With rVV10, we obtain for bismuthinite (bismuth sulfide) in #62 (uniaxial [001] strain of -0.8%) a strain energy of 0.268 meV/atom and an axial stress under uniaxial loading (tensile positive) of -0.415 GPa.